First-principles data

formula, space group, system, theory, remark, result
(ClF2)(BF4), "Amm2, no. 38", (011) facet, r²SCAN+rVV10, perhaps lowered by a distortion, surface energy 0.31 J/m²
spinel Na2WO4, -, -, hybrid DFT (HSE06), -, calculated band gap E_g 6.82 eV
α-NF3, Pnma, -, BSE on r²SCAN, -, F K-edge linear dichroism 7.23 Mb; BSE core-exciton binding energy of the first F K-edge peak 8.6 eV
InSi2P, Pmn21, -, r²SCAN+rVV10, -, cell volume per atom 22.6 A^3/atom
YMgAu4(331) surface, "F-43m, no. 216", -, DFT (r2SCAN), -, surface energy 0.86 J/m²
BaFe3PtSb12(02-21) surface, "R-3, no. 148", NM calculation, DFT (r2SCAN), -, E_vac − E_F 4.13 eV
Ca3Sc4O8, "C2/m, no. 12", -, DFT (r2SCAN), -, heat of formation -3.38 eV per atom
ZnAs, Pbca, "wavelength: 850, thickness: 600, diameter: 5, bias: 1.2, gap: HSE06, bands: hse06", "a photodiode's simulation (drift-diffusion, with HSE06's gap and carriers and r²SCAN's spectrum)", -, photodiode 3 dB bandwidth 46.93 GHz; quantum efficiency under 850 nm illumination 85 %; bandwidth × quantum efficiency 40.05 GHz; saturation current density J_sat 23465.4 A/cm²